| Crystal | Case | Theory | Remark | ¹⁷O quadrupole coupling constant (C_Q) [MHz] |
|---|---|---|---|---|
| amorphous form of InGaZnO₄ | O atom (bonded to 3 In; 2.62 Å from the defect) at interstitial H (charge +1; as a hydroxyl; nearest metals Ga at 2.5 Å, In at 2.7 Å, In at 2.8 Å, Ga at 3.1 Å and In at 3.1 Å) | HSE06 on r²SCAN geometries | such values missed their lab check; a learned potential made the glass | 5.33 |